Calculations on the recoil ejection of F from the surface of hydroxylated monoclinic HfO2(-111) (2.3 terminal and 2.3 bridging OH per nm²) with 0.8 HF per nm² added (F atom 0.16 Å below the topmost atom, with 1 F-Hf bond to the surface, recoil along the outward surface normal, 1.31 nm² cell, 0 K) with r2SCAN yield a length of the F-Hf bond anchoring it to the surface prior to recoil of 1.95 angstrom, a q(F) of the kicked atom (Bader partitioning, before recoil) of -0.73 e and a mean Bader charge on the bonded Hf neighbors before the kick of 2.69 e.

Calculations on a Zn atom (bonded to 4 O at 1.95 to 2.12 Å) in a-InGaZnO (In:Ga:Zn = 2:1:2) (melt-quench model no. 5, without defects) with r2SCAN with semicore states (remark: such values missed their lab check; a learned potential made the glass) yield a ⁶⁷Zn quadrupolar coupling constant C_Q of 20.1 MHz.

With r2SCAN, we obtain for an In atom (bonded to 6 O; to 5 O without the defect; 3.89 Å from the defect) at interstitial H (charge +1; as a hydroxyl; nearest metals Zn at 2.5 Å, Zn at 2.5 Å, Zn at 2.6 Å, In at 2.7 Å and In at 3.2 Å) in a-InGaZnO (In:Ga:Zn = 2:1:3) (remark: such values missed their lab check, which had only other elements; a learned potential made the glass; includes a lasting rearrangement of the glass) a C_Q(¹¹⁵In) of 93 MHz and a η (EFG) of 0.59.

Calculations on an ordered monolayer of C6H6O (R-OH → RO* + H*, R = phenyl, H* on a surface anion) on uncoated RuO2(110) substrate (2-molecule cell, 5.1 molecules/nm²) with rev-vdW-DF2 (remark: not checked against measurements; r2SCAN+rVV10's magnetism here may be an artefact) yield a work function of the bare surface of 5.68 eV.

Calculations on a gain peak (mostly the umbrella of CH3 bonded to N) in the infrared difference spectrum (after less before, reacting groups only, field normal to the surface, 20 cm-1 line width) of the step SiMe3(NMe2) → SiMe3* + NMe2* on bare InP(110) (1.5 nm² cell) with r2SCAN+rVV10 (remark: the product may have lower forms) yield a harmonic vibrational frequency of 1438 cm^-1.

With rev-vdW-DF2, we obtain for an ordered monolayer of the sulfonic acid C8H18O3S (R-SO3H → RSO3* + H*, R = octyl, H* on a surface anion) on uncoated MgO(100) substrate (2-molecule cell, 4.55 molecules/nm²) (remark: not checked against measurements) a per-molecule reaction energy ΔE_r (from the uncoated surface and gaseous reactant, ΔE_r < 0 favorable) of -2.53 eV and a monolayer formation energy per unit area from the uncoated surface and the gas (negative if favourable) of -11.5 eV/nm².

Calculations on the reaction CH* → C* + H* on Al-terminated Al3Ti(110) precovered with 10.7 C per nm² (cell cross-section 1.4 nm^2) with rev-vdW-DF2 (remark: the layer has a lower arrangement that the search missed; the surface itself rearranges; counts from the reactant's rearranged layer; may include a further rebuilding of the surface) yield a d(C–H) at the transition state for the bond being cleaved of 1.72 angstrom, a modulus of the imaginary harmonic frequency of the transition structure on a rigid slab of 1153 cm^-1 and a ΔE_ZPE‡ for the forward reaction of -0.12 eV.

With r2SCAN ΔSCF on r2SCAN+rVV10 geometries, we obtain for an N atom (bonded to 2 H and Si, and to Cu of the surface) of intact adsorbed SiMe3(NH2) on adsorbate-free Cu (111) facet (coverage 1.14 × 10¹⁴ cm⁻²) (remark: not checked against measurements) a core-level N 1s binding-energy shift (relative to N bonded to 2 H and Si in gaseous SiMe3(NH2), after adding the adsorbate-free surface's work function) of -0.32 eV, an initial-state part of the N 1s shift (relative to N bonded to 2 H and Si in gaseous SiMe3(NH2), after adding the adsorbate-free surface's work function) of 2.48 eV and a final-state (screening) part of the N 1s shift (relative to N bonded to 2 H and Si in gaseous SiMe3(NH2), after adding the adsorbate-free surface's work function) of -2.80 eV.

Calculations on CHC adsorbed on Ru/Si-terminated CsCl-type RuSi(110) precovered with 9.3 SiCl per nm² (cell cross-section 0.97 nm^2) with RPBE//rev-vdW-DF2 (remark: the same calculation in rev-vdW-DF2 missed its lab check on clean surfaces; the surface itself rearranges; the layer rearranges into a lower form than its reference) yield a formation energy with CH4(g) and H2(g) as reference states of 5.92 eV and a weakening of adsorption relative to the clean surface (positive if weaker) of 1.94 eV.

Calculations on an ordered substitutional alloy with Sc occupying 1/16 of the Mo sites in molybdenum (Mo) (space group Im-3m, #229) (uncharged Mo15Sc ordered cell, symmetry Pm-3m, pulled along [100] under uniaxial stress) with r2SCAN yield a transverse strain along [010] at 1% tensile strain of -0.2 %, a transverse strain along [010] at 2.5% tensile strain of -0.6 %, a transverse strain along [010] at 5% tensile strain of -1.2 %, a transverse strain along [010] at 7.5% tensile strain of -1.8 %, a transverse strain along [010] at 10% tensile strain of -2.5 % and a transverse strain along [010] at 12.5% tensile strain of -3.2 %.

With r2SCAN+rVV10, we obtain for SiH2Cl2 adsorbed on the clean TiC(100) surface (coverage 0.82 per nm², reacted: split into SiH2Cl (on C and Ti) and Cl (on Ti), 1 Si-Cl bond opened) (remark: this method missed its lab check; other products may be lower) a reactive chemisorption energy, gas-phase reference (negative = exothermic) of -1.51 eV.

With r2SCAN molecular dynamics, we obtain for the recoil ejection of SiF from the surface of α-quartz SiO2(0001) + 0.7 HF nm⁻² (added to the bare, siloxane-closed surface) (1.44 nm² cell, 0 K, one simulation of a 23.94 eV kick along the outward normal to the whole SiF unit, which is anchored by 3 Si-O bonds and whose Si sits 1.52 Å below the top atom) a maximum restoring force on SiF of 12.76 eV/Å, a Δz(SiF) at peak force of 0.86 angstrom, a polar ejection angle θ of SiF at the moment of escape of 18 deg, a surface-parallel component of the SiF translational energy at escape of 0.37 eV, a kinetic energy of SiF in its center-of-mass frame as it clears the surface of 1.38 eV and a slab kinetic energy at the moment of SiF escape of 1.28 eV.